Calculated properties

At the HSE06 level, RbMgIn2Cl5 (space group Immm) shows a computed minimum direct energy gap of 3.94 eV and a computed band gap including spin-orbit coupling of 3.92 eV.

At the HSE06 level, Pb(HF2)2 (space group Fddd, #70) shows a computed minimum direct energy gap of 6.86 eV, a computed band gap including spin-orbit coupling of 6.10 eV and a computed spin-orbit-corrected direct band-gap energy of 6.20 eV.

At the HSE06 level, SrSnTeSe (space group Pmm2, #25) shows a computed minimum direct energy gap of 0.89 eV, a computed band gap including spin-orbit coupling of 0.56 eV and a computed spin-orbit-corrected direct band-gap energy of 0.68 eV.

At the HSE06 level, Na2CaNpO4 (space group P2/m, #10) shows a computed minimum direct energy gap of 3.13 eV.

According to r2SCAN+rVV10, C12H24N3O12Tb (space group R3, #146) (remark: 4f levels left out) has a computed minimum direct energy gap of 5.50 eV.

According to r2SCAN+rVV10, C10H10AgN3O5 (space group P-1, #2) has a computed minimum direct energy gap of 2.96 eV.

At the HSE06 level, KCeVS4 (space group P21/m) shows a computed minimum direct energy gap of 1.49 eV.

At the HSE06 level, MgCdPu2O8 (space group Cmmm, #65) shows a computed minimum direct energy gap of 2.44 eV.

According to HSE06, Cs2U2W2O13 (space group P-1, #2) has a computed minimum direct energy gap of 3.94 eV, a computed band gap including spin-orbit coupling of 3.70 eV and a computed spin-orbit-corrected direct band-gap energy of 3.74 eV.

According to HSE06, Pb2YUS6 (space group R3, #146) has a computed minimum direct energy gap of 2.35 eV.

According to r2SCAN+rVV10, C8H5Br2NO4 (space group P21/c) has a computed minimum direct energy gap of 2.34 eV.

According to r2SCAN+rVV10, CsTlSiTe2S (space group C2/m, #12) has a computed minimum direct energy gap of 2.05 eV and a computed band gap including spin-orbit coupling of 1.84 eV.